DFT results

r2SCAN on HSE06 geometries predicts that Li on Al's site next to interstitial H in wurtzite AlN (P63mc) (charge +1, spin 1, about Cs symmetry, nucleus: N with 4 Al at 1.88 to 1.90 Å, 2.92 Å from the atom with the most spin, mean of 2 alike) (remark: the ground state is unsure; in a test radical the isotropic part was over 25% off the all-electron value) has a ¹⁴N isotropic hyperfine coupling constant of 1.48 MHz and a dipolar hyperfine coupling T of ¹⁴N (A∥ = A_iso + 2T) of 1.24 MHz.
hybrid DFT (HSE06) gives the hydrogen–magnesium complex (H_i–Mg_B) in cubic BN (charge -1, spin 1/2, about C3v symmetry, nucleus: N with 4 B at 1.56 to 1.57 Å, 3.09 Å from the atom with the most spin) (remark: this charge is never the stable one) a ¹⁴N isotropic hyperfine coupling constant of 5.46 MHz, a dipolar hyperfine coupling T of ¹⁴N (A∥ = A_iso + 2T) of 0.18 MHz, a ¹⁴N NQCC of -0.01 MHz, an integrated spin magnetization in the atom's Voronoi volume of 0.002 electrons and a s contribution to the site's PAW-sphere spin magnetisation of 0.002 electrons.